Formula, Symmetry, Functional, Volume [Å³/atom]
Sn3InIr4Y2, "P-4m2, tetragonal", r²SCAN, 21
BiAu10Sr, "Pmmm, orthorhombic", r²SCAN, 21
PdLiCl4, "P-1, triclinic", r²SCAN+rVV10, 21
HfZrNi2Sn2, Pm, r²SCAN, 19
MgSc2Se4, I-42d, r²SCAN, 24
Sn2Pb4Sb2O13, "Imm2, orthorhombic", r²SCAN, 14
Au2IrSr8, "C2/m, monoclinic", r²SCAN+rVV10, 42
Ga3Zn5Y2, "Ibam, orthorhombic", r²SCAN, 18
Y2PtCu, Pmn21, r²SCAN, 22
RuV6Ge, "Pm-3, cubic", r²SCAN, 13
Ta2Nb, P-3m1, r²SCAN, 18
ordered YSb0.8As0.2, "I4/mmm, tetragonal", r²SCAN+rVV10, 29
MnBaSe3, "P63/mmc, hexagonal", r²SCAN+rVV10, 25
MnOCl, "P21/m, monoclinic", r²SCAN+U+rVV10, 17
CsLiBaF4, Cmcm, r²SCAN, 17
C11H16O8, P21, r²SCAN+rVV10, 8
SmLiFr2I6, "Fm-3m, cubic", r²SCAN+rVV10, 43
CuFe2P3O12, "R-3c, rhombohedral", r²SCAN+U, 12
La2ZnO2, I4/mmm, r²SCAN, 22
Ga2Nb4N, "Pbam, orthorhombic", r²SCAN, 16
Rh2MgAs, "P4/mmm, tetragonal", r²SCAN, 14
Ga3Pd8La3, "C2/m, monoclinic", r²SCAN, 19
C15H12N4OS, "P-1, triclinic", r²SCAN+rVV10, 9
CsAmTe4, P4/nbm, r²SCAN+rVV10, 38